DFT results

Q: What does r2SCAN+rVV10 give for orthorhombic CsH (cesium hydride) (#63)?
A: The gap slope with pressure is -84.7 meV/GPa, the calculated gap slope with log volume is 1.00 eV, the calculated least direct gap slope with log volume is -0.46 eV and the hydrostatic bulk modulus is 11.9 GPa.
Experimentally, CsH (6-coordinated) has a bulk modulus of 8 GPa.

Task: estimate the r²SCAN result for 3R-YCuO2.
Answer: gap slope with pressure 0.3 meV/GPa, calculated gap slope with log volume -0.04 eV, calculated least direct gap slope with log volume -0.02 eV and hydrostatic bulk modulus 124 GPa

Q: What does r²SCAN give for MnFe3Te4 (Cm)?
A: The gap slope with pressure is -69.3 meV/GPa, the calculated gap slope with log volume is 1.86 eV, the calculated least direct gap slope with log volume is 1.90 eV, the log moment slope with log volume is 0.26 and the hydrostatic bulk modulus is 26.8 GPa.

Task: estimate the r2SCAN+rVV10 result for monoclinic C6H6NO6PZn (#11).
Answer: gap slope with pressure -79.9 meV/GPa, calculated gap slope with log volume 1.93 eV, calculated least direct gap slope with log volume 1.58 eV and hydrostatic bulk modulus 24.1 GPa

Q: What does r2SCAN+rVV10 give for tetragonal NbF4 (niobium tetrafluoride) (#139)?
A: The gap slope with pressure is -64.3 meV/GPa, the calculated gap slope with log volume is 2.34 eV, the calculated least direct gap slope with log volume is 1.68 eV, the log moment slope with log volume is 0.19 and the hydrostatic bulk modulus is 36.4 GPa.

Task: estimate the r2SCAN+U result for CuMgCoO4 (Imma).
Answer: gap slope with pressure 1.2 meV/GPa, calculated gap slope with log volume -0.24 eV, calculated least direct gap slope with log volume -0.68 eV, log moment slope with log volume 0.11 and hydrostatic bulk modulus 193 GPa

Task: estimate the r²SCAN result for orthorhombic SrCa3Si2 (#26).
Answer: gap slope with pressure -38.3 meV/GPa, calculated gap slope with log volume 1.45 eV, calculated least direct gap slope with log volume 1.45 eV and hydrostatic bulk modulus 38.0 GPa

Q: What does r²SCAN give for trigonal BaCaCr2O8 (#164)?
A: The gap slope with pressure is 4.9 meV/GPa, the calculated gap slope with log volume is -0.27 eV, the calculated least direct gap slope with log volume is -0.27 eV and the hydrostatic bulk modulus is 55.0 GPa.